Simulation summary

gas-phase reaction GaCl2(NEt2) → GaCl(NEt2) + Cl by PBE0-D3(BJ) (remark: not checked against measurements) → bond dissociation enthalpy at 298 K 416.6 kJ mol⁻¹, reaction entropy ΔS_r (298 K, 1 bar) 144 J/(mol K)
gas-phase reaction TeCl(OEt) → TeCl + OEt by r²SCAN-D4//PBE0-D3(BJ) (remark: not checked against measurements; spin-orbit coupling is treated only roughly) → bond dissociation enthalpy at 298 K 203.3 kJ mol⁻¹
gas-phase reaction Ti(OH)4 → Ti(OH)3 + OH by ωB97M(2)//PBE0-D3(BJ) (remark: not checked against measurements) → bond dissociation enthalpy at 298 K 438.3 kJ mol⁻¹
gas-phase reaction Ru(CO)4(PMe3) → Ru(CO)4 + PMe3 by ωB97M-V//PBE0-D3(BJ) (remark: this method missed its lab check) → bond dissociation enthalpy at 298 K 184.4 kJ mol⁻¹, Gibbs energy change on reaction at 298 K and 1 bar 130 kJ mol⁻¹, Gibbs energy change on reaction at 500 K and 1 bar 90 kJ mol⁻¹, Gibbs energy change on reaction at 700 K and 1 bar 51 kJ mol⁻¹
the gas-phase reaction Mg(acac)2(AsH3) → Mg(acac)2 + AsH3, acac: acetylacetonato by r²SCAN-D4//PBE0-D3(BJ) (remark: not checked against measurements; a ligand is only loosely held) → bond dissociation enthalpy at 298 K 10.3 kJ mol⁻¹
the gas-phase reaction HfCl3(dmp) → HfCl3 + dmp, dmp: 3-dimethylaminopropyl by r²SCAN-D4//PBE0-D3(BJ) (remark: not checked against measurements) → bond dissociation enthalpy at 298 K 367.5 kJ mol⁻¹
gas-phase reaction OsCp2 → OsCp + Cp by CCSD(T)//PBE0-D3(BJ) (remark: not checked against measurements) → bond dissociation enthalpy at 298 K 644.7 kJ mol⁻¹
gas-phase reaction Hf(CF3)Cl3 → HfCl3 + CF3 by CCSD(T)//PBE0-D3(BJ) (remark: not checked against measurements) → bond dissociation enthalpy at 298 K 297.4 kJ mol⁻¹
gas-phase reaction BCl2(hmds) → BCl2 + hmds, hmds: bis(trimethylsilyl)amido by r²SCAN-D4//PBE0-D3(BJ) (remark: not checked against measurements) → bond dissociation enthalpy at 298 K 507.3 kJ mol⁻¹
gas-phase reaction ZnMeF → ZnMe + F by r²SCAN-D4//PBE0-D3(BJ) → bond dissociation enthalpy at 298 K 534.4 kJ mol⁻¹
gas-phase reaction ScCp2(SiH3) → ScCp2 + SiH3 by r²SCAN-D4//PBE0-D3(BJ) (remark: not checked against measurements) → bond dissociation enthalpy at 298 K 230.0 kJ mol⁻¹
gas-phase reaction Bi(SiMe3)3 → Bi(SiMe3)2 + SiMe3 by ωB97M-V//PBE0-D3(BJ) (remark: not checked against measurements) → bond dissociation enthalpy at 298 K 241.2 kJ mol⁻¹, Gibbs energy change on reaction at 298 K and 1 bar 181 kJ mol⁻¹, Gibbs energy change on reaction at 500 K and 1 bar 138 kJ mol⁻¹, Gibbs energy change on reaction at 700 K and 1 bar 96 kJ mol⁻¹
gas-phase reaction Ir(Me-amd)(cod) → Ir(cod) + Me-amd, Me-amd: N,N'-dimethylacetamidinato, cod: 1,5-cyclooctadiene by r²SCAN-D4//PBE0-D3(BJ) (remark: not checked against measurements) → bond dissociation enthalpy at 298 K 443.7 kJ mol⁻¹
gas-phase reaction Fe(vtms)(CO)4 → Fe(CO)4 + SiMe3(vinyl), vtms: vinyltrimethylsilane by ωB97M(2)//PBE0-D3(BJ) (remark: this method missed its lab check; far from the other functionals; a ground state's spin is unsure) → bond dissociation enthalpy at 298 K 228.0 kJ mol⁻¹
gas-phase reaction Al(CH2Ph)Cl2 → AlCl2 + CH2Ph by PBE0-D3(BJ) (remark: not checked against measurements) → bond dissociation enthalpy at 298 K 278.0 kJ mol⁻¹, reaction entropy ΔS_r (298 K, 1 bar) 175 J/(mol K)
the gas-phase reaction Ti(NH2)2(NMe2)2 → Ti(NH2)(NMe2)2 + NH2 by ωB97M-V//PBE0-D3(BJ) (remark: not checked against measurements) → bond dissociation enthalpy at 298 K 358.6 kJ mol⁻¹, Gibbs energy change on reaction at 298 K and 1 bar 309 kJ mol⁻¹, Gibbs energy change on reaction at 500 K and 1 bar 277 kJ mol⁻¹, Gibbs energy change on reaction at 700 K and 1 bar 245 kJ mol⁻¹
gas-phase reaction ReCl6 → ReCl5 + Cl by PBE0-D3(BJ) (remark: spin-orbit coupling is treated only roughly) → bond dissociation enthalpy at 298 K 129.5 kJ mol⁻¹, reaction entropy ΔS_r (298 K, 1 bar) 143 J/(mol K)
gas-phase reaction IrCp(CO)(N2) → IrCp(N2) + CO by ωB97M(2)//PBE0-D3(BJ) (remark: not checked against measurements) → bond dissociation enthalpy at 298 K 280.8 kJ mol⁻¹
the gas-phase reaction SiCl2(py) → SiCl2 + pyridine, py: pyridine by ωB97M(2)//PBE0-D3(BJ) (remark: not checked against measurements) → bond dissociation enthalpy at 298 K 102.5 kJ mol⁻¹
the gas-phase reaction Ni(MeCp)(allyl) → Ni(MeCp) + allyl by CCSD(T)//PBE0-D3(BJ) (remark: not checked against measurements; a large T1 diagnostic; the program warned about an electronic state) → bond dissociation enthalpy at 298 K 367.8 kJ mol⁻¹
gas-phase reaction BiH2(tBu) → BiH2 + tBu by ωB97M(2)//PBE0-D3(BJ) (remark: not checked against measurements) → bond dissociation enthalpy at 298 K 182.2 kJ mol⁻¹
gas-phase reaction CoCp(CO)(PH3) → CoCp(CO) + PH3 by ωB97M-V//PBE0-D3(BJ) (remark: this method missed its lab check; unsure, as CCSD(T) disagrees) → bond dissociation enthalpy at 298 K 73.5 kJ mol⁻¹, Gibbs energy change on reaction at 298 K and 1 bar 23 kJ mol⁻¹, Gibbs energy change on reaction at 500 K and 1 bar -11 kJ mol⁻¹, Gibbs energy change on reaction at 700 K and 1 bar -45 kJ mol⁻¹
the gas-phase reaction Bi(OEt)3 → Bi(OEt)2 + OEt by CCSD(T)//PBE0-D3(BJ) (remark: not checked against measurements) → bond dissociation enthalpy at 298 K 280.7 kJ mol⁻¹
the gas-phase reaction InH3(PH3) → InH3 + PH3 by ωB97M(2)//PBE0-D3(BJ) (remark: this method missed its lab check) → bond dissociation enthalpy at 298 K 41.1 kJ mol⁻¹